{"formula": "[As(C₆H₄O₂)(OH)₄]⁻ anion in water", "case": "octahedral, singlet, ligand bound by 2 phenolic O; ligand, in any protonation state: catecholate", "xc": "ωB97M-V/SMD//B3LYP-D4 with 12 explicit outer waters", "Σq_IAO(outer H2O) [e]": -0.22}
{"formula": "hydrolysis of the B-O bond in B(OH)F-OSi(OH)₃ (a borosilicate glass cluster model) by water in aqueous solution", "case": "extra explicit H2O: 3, medium: pure water, mechanism: associative", "xc": "PBE0-D3(BJ)/SMD//B3LYP-D4", "remark": "this method missed its lab check", "Gibbs free energy of the reactant complex relative to the separated reactants at 25 °C [kJ/mol]": 2.7, "Gibbs free energy of the first transition state (B-O bond formation) relative to the separated reactants at 25 °C [kJ/mol]": 21.9, "G(first intermediate, adduct) − G(separated reactants) at 25 °C [kJ/mol]": -1.0, "Gibbs energy ΔG of the 2nd intermediate (addition complex) relative to the infinitely separated reactants at 25 °C [kJ/mol]": 4.9, "Gibbs free energy of the third intermediate (adduct) relative to the separated reactants at 25 °C [kJ/mol]": 17.1, "ΔG(isolated reactants → B–O cleavage TS4) at 25 °C [kJ/mol]": 30.4}
{"formula": "CaF2", "sg": "Fm-3m", "case": "interstitial C", "xc": "DFT-r2SCAN", "remark": "the spin is unsure; a lower state may be missing; the guest may have taken a host atom's site", "unpaired-spin count for q = +4": 0.0}
{"formula": "amorphous Ga2O3", "case": "Ga atom (neighbours O at 1.84, 1.84, 1.85 and 1.86 Å; nearest metal Ga at 3.09 Å; 4.5 Å from the defect) at an O vacancy holding one H (charge 0; as H on metal; the missing O was bonded to 3 Ga; nearest metals Ga at 1.8 Å, Ga at 2.0 Å, Ga at 2.2 Å, Ga at 3.2 Å and Ga at 3.3 Å)", "xc": "HSE06 on r2SCAN geometries", "remark": "a learned potential made the glass; this form is never the stable one in HSE06", "s-orbital spin population in the atom's PAW sphere [electrons]": 0.005, "l = 1 projected spin population in the atom's PAW augmentation sphere [electrons]": 0.004, "d spin density integrated over the atom's PAW sphere [electrons]": 0.001}
{"formula": "clean copper (111) surface", "case": "reaction Hf(NMe2)4 → Hf(NMe2)3* + NMe2* (Hf(NMe2)4 = tetrakis(dimethylamido)hafnium) at a full inhibitor layer of 3-hexyne (bound by hexyne → C6H9* + ½ H2; 2.7 per nm²), 1.48 nm² surface unit cell, gas-phase pressure of 10 Pa", "xc": "transition-state theory on optB88-vdW//r2SCAN+rVV10", "remark": "not checked against measurements; an unconfirmed saddle; with estimated vibrations", "lg(k/s⁻¹) for the reaction starting from the adsorbed state, 250 °C": -10.7}
{"formula": "rutile TiO₂ supercell (8 formula units) with 2 Sn substituting for Ti", "case": "single stress-free SQS cell, P1", "xc": "DD-PBE0 on r2SCAN+rVV10 geometries", "remark": "not checked against measurements", "calculated electronic band gap [eV]": 3.29}
{"formula": "Sn at the [12̄10](101̄1) STGB in hcp Ru (tilt axis [12̄10], boundary plane (101̄1))", "case": "A = 0.66 nm² per solute", "xc": "RPBE", "remark": "only its sign in r2SCAN was checked against measurements", "effect of solute on work of separation, per solute atom, Rice-Wang (positive = cohesion-enhancing, negative = embrittling), ground-state solute site on either fracture surface [eV]": -2.28}
{"formula": "NH₂/NH-terminated amorphous Si₃N₄ (4.3 NH₂/nm², 4.3 NH/nm²)", "case": "reaction [C4H10N]H* + RuO4 → [C4H10N]ORuO2(OH)* at a full inhibitor layer of butylamine (bound by BuNH2 → C4H11N*; 1.7 per nm²), less one molecule per cell,, 1.16 nm² surface unit cell, gas-phase pressure of 10 Pa", "xc": "transition-state theory on HSE06-D3(BJ)//r2SCAN+rVV10", "remark": "not checked against measurements; a higher saddle may lie on the way; a lower path may exist; an unconfirmed saddle; its edge-sharing tetrahedra may be unusually reactive; one patch of a glass that a learned potential made; the slab has a lower form; with estimated vibrations", "log10(k_rev/s⁻¹) at 250 °C": -14.5, "decadic logarithm of the reaction probability per incident molecule at 250 °C": -4.7}